Calculated properties

monoclinic Tl2ZnS4 (P2_1/m) was studied in r²SCAN+rVV10, where its formation energy from the elements equals -0.38 eV/atom. tetragonal MgIrH (P4/mmm) was studied in r2SCAN, where its formation energy from the elements equals -0.32 eV/atom. Within r²SCAN+rVV10, monoclinic Rb3Li2Zn2Te7 (C2/m) is found to have a formation energy from the elements of -0.83 eV/atom. triclinic PbBrCl3 (P-1) was studied in r²SCAN+rVV10, where its formation energy from the elements equals -0.90 eV/atom. Within PBEsol, SrMo2N2 (P-3m1) is found to have a formation energy from the elements of -0.55 eV/atom. Within HSE06, trigonal Ca2SnS3 (P-3m1) is found to have a formation energy from the elements of -1.64 eV/atom. triclinic Na3LuF6 (P-1) was studied in r2SCAN, where its formation energy from the elements equals -3.52 eV/atom. cubic Ag3Cl4 (Pm-3m) was studied in r2SCAN, where its formation energy from the elements equals -0.60 eV/atom.